[r2SCAN+rVV10] CdAl2SiP4 (space group Pc): net spin moment = 0.0 μB per atom
[DFT-r2SCAN] Re4CN (space group P-6m2): net spin moment = 0.0 μB per atom
[DFT-r2SCAN] Li₄MgGa₂SnO₈ (space group P4₃2₁2, no. 96): net spin moment = 0.0 μB per atom
[r2SCAN+rVV10] Ag₂SiS₃ (space group Cmc2₁, no. 36): net spin moment = 0.0 μB per atom
[r2SCAN+rVV10] K₄PbF₆ (space group R3̄c, no. 167): net spin moment = 0.0 μB per atom
[DFT-r2SCAN] BaSrCa₅Bi₂SiO₆ (space group Amm2, no. 38): net spin moment = 0.0 μB per atom
[DFT-r2SCAN] LaSm₂Co (space group Pnma, no. 62) (remark: 4f moments left out): net spin moment = 0.1 μB per atom
[DFT-HSE06] zircon GdVO₄ (remark: the magnetic order is undecided): net spin moment = 0.0 μB per atom